First-principles data

formula, space group, functional, Fermi-level DOS projected onto Co 3d orbitals (per eV per Co atom), Fermi-level DOS projected onto Al 3p orbitals (per eV per Al atom)
Mg16CoAl12, Cm, r²SCAN, 1.20, 0.30